Compound & Symmetry & Case & Method & Remark & Result \\
\hline
BiPd & #194 & neutral Pd-site vacancy, 32-atom cell & PBE & - & DOS within ~0.4 eV of EF 0.515 states/eV per atom \\
Li₃GdAg₄ & #229 & - & PBEsol & doubtful & DOS within ~0.4 eV of EF 0.797 states/eV per atom \\
Al₂Cu & #164 & Sn at the Al position, 1 in 18 & PBE & - & DOS within ~0.4 eV of EF 0.271 states/eV per atom \\
C15 ZrZn₂ & #227 & neutral Zr-site vacancy, 24-atom cell & AM05 & doubtful & DOS within ~0.4 eV of EF 0.748 states/eV per atom \\
Fe₃NiB₄ & #31 & - & PBEsol & - & DOS within ~0.4 eV of EF 0.654 states/eV per atom; near-EF spin polarization -51.11 %; highest spin magnetic moment among all atomic sites 1.142 μB \\
BaFe2Al9 & P6/mmm & Ni substituting for Fe, 1 in 4 & r²SCAN & - & DOS within ~0.4 eV of EF 0.412 states/eV per atom \\
B27 TiSi & - & Ge at the Si position, 12.5% Ge & rSCAN & - & DOS within ~0.4 eV of EF 0.367 states/eV per atom \\
eta-Hf₃N₂ & - & - & PBE & - & DOS within ~0.4 eV of EF 0.364 states/eV per atom \\
Mo₃B₂ & #127 & neutral Mo-site vacancy (6-fold site), 30-atom cell & r²SCAN & - & DOS within ~0.4 eV of EF 0.466 states/eV per atom \\
Ge3Si3C2 & R3m & As substituting for Si (next to 3 C and 1 Si), 1 in 12 & PW91 & - & DOS within ~0.4 eV of EF 0.125 states/eV per atom \\
filled skutterudite LaFe₄P₁₂ & - & - & r²SCAN & doubtful & DOS within ~0.4 eV of EF 0.289 states/eV per atom \\
Ta₂VC₃ & #139 & - & LDA & - & DOS within ~0.4 eV of EF 0.419 states/eV per atom \\
RuAl & #123 & neutral antisite Ru on the Al sublattice, under -2.4% of biaxial strain in the (001) plane, 32-atom cell & PBEsol & - & DOS within ~0.4 eV of EF 0.787 states/eV per atom \\
PtPdSi2 & Pmn21 & Ni substituting for Pd, 1 in 8 & SCAN & - & DOS within ~0.4 eV of EF 0.271 states/eV per atom \\
CaF2-type NiSi₂ & - & Cu at the Ni position, 25% Cu & r²SCAN & - & DOS within ~0.4 eV of EF 0.302 states/eV per atom \\
Mn₃Co₃Si₂ & #166 & Cu at the Co position (next to 1 Co, 3 Mn and 4 Si), 16.7% Cu & PBE & - & DOS within ~0.4 eV of EF 0.962 states/eV per atom; near-EF spin polarization -12.15 %; total magnetic moment per cell 20.74 μB; highest spin magnetic moment among all atomic sites 2.823 μB \\
RhPb2 & I4/mcm & neutral Pb-on-Rh antisite, 24-atom cell & r²SCAN & - & DOS within ~0.4 eV of EF 0.542 states/eV per atom \\
ZrSiO & P4/nmm & neutral Si vacancy, 24-atom cell & r²SCAN & - & DOS within ~0.4 eV of EF 0.285 states/eV per atom \\
ordered Hf₀.₅Ti₀.₅N & #123 & under +2% of biaxial strain in the (001) plane & LDA & - & DOS within ~0.4 eV of EF 0.403 states/eV per atom \\
Y₂PtZn & #123 & - & PBEsol & - & DOS within ~0.4 eV of EF 0.613 states/eV per atom \\
TaSe₂ & #194 & neutral Ta-site vacancy, 24-atom cell & SCAN & - & DOS within ~0.4 eV of EF 0.551 states/eV per atom \\
LiLaSb₂ & #129 & Ba at the La position, 1 in 8 & PBEsol & - & DOS within ~0.4 eV of EF 0.302 states/eV per atom \\
CoPdNi6Ge4Si4 & Cm & - & LDA & - & DOS within ~0.4 eV of EF 0.330 states/eV per atom \\
Sc₃Al & #194 & - & LDA & - & DOS within ~0.4 eV of EF 1.360 states/eV per atom \\
Ni₂P & #189 & neutral Ni-site vacancy (4-fold site), 27-atom cell & PBE & - & DOS within ~0.4 eV of EF 0.542 states/eV per atom \\
In6Al & C2/m & neutral Al vacancy, 35-atom cell & PBE & - & DOS within ~0.4 eV of EF 0.466 states/eV per atom \\
W3MoSi8 & P2/m & - & LDA & - & DOS within ~0.4 eV of EF 0.132 states/eV per atom \\
WMo₂ & #164 & Cr at the W position, 25% Cr & PBEsol & - & DOS within ~0.4 eV of EF 0.672 states/eV per atom \\
Hf₂CSn MAX phase & - & neutral Sn-site vacancy, 32-atom cell & PBEsol & - & DOS within ~0.4 eV of EF 0.388 states/eV per atom \\
TaPtS3Te & - & sheet & LDA & doubtful & DOS within ~0.4 eV of EF 0.430 states/eV per atom \\
TiGeSi & #22 & - & r2SCAN+D3(BJ)-ATM & - & DOS within ~0.4 eV of EF 0.345 states/eV per atom \\
6R-CaSi2 & R-3m & neutral Si vacancy (site 1 of 2), 24-atom cell & PBEsol & - & DOS within ~0.4 eV of EF 0.264 states/eV per atom \\